When polar orthorhombic (Pca21) Hf0.5Zr0.5O2 with Gd on 6.25% of the cation sites and compensating vacancies on 1.56% of the O sites ((111) film at +2% biaxial strain, one quasi-random Hf15Zr15Gd2O63 cell, single domain, axis 1 the long one and 3 along the polarization as counted from fluorite) is calculated with DFT (PBEsol) (remark: not checked against measurements), the elastic tensor component C11 is 289 GPa, the elastic tensor component C22 is 350 GPa, the elastic tensor component C33 is 350 GPa, the elastic tensor component C23 is 109 GPa, the elastic tensor component C13 is 83 GPa and the elastic tensor component C12 is 105 GPa.
We ran r2SCAN meta-GGA on substitutional Te on the Cu site at the maximum of the generalized stacking fault energy (GSFE) curve for 1/6[112̄] slip on the (111) plane in cubic Cu [Fm3̄m] (remark: not checked against measurements) and found that its E_seg at the site nearest the fault plane, negative for binding is -0.218 eV and its change in fault energy per 1% of sites, estimated for a dilute random solid solution is -12.8 mJ/m².
We ran r2SCAN meta-GGA on Ru5Si3 [Pbam] (r2SCAN structure, axes c < a < b) and found that its product of bulk resistivity and electron mean free path for current along a, with constant mean free path is 19.6 ×10⁻¹⁶ Ω m², its b-axis ρ₀λ figure of merit in the constant-mean-free-path approximation is 23.5 ×10⁻¹⁶ Ω m², its (ρ₀λ)_c, constant mean free path is 10.1 ×10⁻¹⁶ Ω m² and its product of bulk resistivity and electron mean free path ρ0λ (constant λ, conductivity averaged over directions) is 15.6 ×10⁻¹⁶ Ω m².
We ran LAK on r2SCAN geometries on a Zn atom (bonded to 4 O; 3.34 Å from the defect) at an O vacancy holding one H (charge -1; as H on metal; the missing O was bonded to 1 In, 1 Ga and 1 Zn; nearest metals Zn at 1.8 Å, In at 2.4 Å, Ga at 2.8 Å, In at 2.9 Å and Zn at 3.0 Å) in low-density amorphous InGaZnO₄ (5.53 g/cm³) (remark: such values missed their lab check; a learned potential made the glass; metals trap two of the electrons, and in HSE06 such forms are almost never as stable as charge +1; includes a lasting rearrangement of the glass) and found that its ⁶⁷Zn quadrupole coupling C_Q (eQV_zz/h) is 27.9 MHz.
When the reaction Si-CH3 + HBr → Si-Br + CH4 of one molecule with one Si-CH3 bond in organosilicate glass (SiCOH) with two methyl groups to three Si (modelled as Si27C18O45H54) (at one 1.83 Å bond picked as typical, with the attacked Si bonded to 3 O and 1 C, and the leaving C to 3 H and 1 Si at angles of 109°, 110° and 113° to the bond, in the product) is calculated with r2SCAN+rVV10 (remark: the glass is a bond-switching model), the distance from the molecule-derived Br to the attacked Si site is 2.19 Å.
When the reaction dmap* + CH3OH* → Hdmap* + CH3O* on Ni(111) (Hdmap: 1-dimethylamino-2-propanol, dmap: 1-dimethylamino-2-propoxide) is calculated with optB88-vdW//rev-vdW-DF2 (remark: the same calculation in rev-vdW-DF2 missed its lab check), the E_act vs. separately adsorbed reactants is 0.43 eV.
We ran r2SCAN + T-matrix and Boltzmann transport on Hf incorporated on the Ga sublattice (Hf_Ga) in wurtzite GaN [P6₃mc] (charge +1, no free-carrier scattering, averaged over directions) (remark: this method missed its lab check on dopants that give free carriers; the defect's scattering is probably a little low) and found that its phononic thermal conductivity at room temperature with 1 × 10¹⁷ defects per cubic centimeter is 240 W/(m·K), its kL (300 K, defect conc. 1e18 cm⁻³) is 234 W/(m·K), its phonon thermal conductivity at room temperature and a defect density of 1 × 10¹⁹ cm⁻³ is 198 W/(m·K), its κ_latt(300 K) at a defect concentration of 1×10²⁰ cm⁻³ is 106 W/(m·K) and its lattice thermal conductivity κL (300 K, 1e21 defects/cm³) is 34.1 W/(m·K).
When the etch step *AlCl + *Cl → AlCl2(g) (the Al is an adatom, and takes Cl from the terrace) on NiAl(110) with a terrace Cl coverage of 1.1 nm⁻² (0.92 nm² cell) is calculated with RPBE//r2SCAN+rVV10 (remark: not checked against measurements; a higher saddle may lie on the way), the activation energy barrier is 0.02 eV and the reverse activation barrier relative to the adsorbed products is 0.57 eV.
We ran r2SCAN meta-GGA on Br on O's site in monoclinic HfO2 [P21/c] (on the 4e site with 3 Hf + 1 O neighbours at a mean 2.19 Å) and found that its unpaired-spin count for q = +1 is 0.0 and its unpaired-spin count for q = 0 is 1.
We ran RPBE//r2SCAN+rVV10 on the etch step *RhBr2 + *Br → RhBr3(g) (the Rh is an adatom, and takes Br from the terrace) on Rh(111) with 1.0 Br per nm² on its terrace (0.99 nm² cell) (remark: not checked against measurements; its electronic state is in doubt; r2SCAN+rVV10's magnetism here may be an artefact; the open-shell product is less sure) and found that its ΔE_rxn (to separated products) is 3.59 eV and its energy to desorb the gaseous product from its lowest-energy adsorbed form found is 3.38 eV.
We ran optB88-vdW//r2SCAN+rVV10 on MoO2Cl2 adsorbed on a full inhibitor layer of CF3C2H4SH (bound by CF3C2H4SH + NH2* → C3H4SF3* + NH3; 3.4 per nm²) on amorphous Si₃N₄ surface with 4.3 NH₂ nm⁻² and 4.3 NH nm⁻² (1.16 nm² cell) (remark: not checked against measurements; one patch of a glass that a learned potential made; the slab has a lower form) and found that its molecular adsorption energy, E(surface + molecule) − E(surface) − E(molecule) is -0.64 eV.
When the 3C polytype of SiC (F-43m) in which boron substitutes for 0.926% of the silicon atoms (4.5×10²⁰ dopants per cm³) (periodic array of neutral dopants, at the undoped r2SCAN lattice, no spin-orbit coupling) is calculated with LAK on r2SCAN geometries (remark: not checked against measurements), the M_rms·V_cell for dopant scattering of holes (q = 0.48 Å⁻¹, states 0.05 eV from Ev) is 57 eV Å³.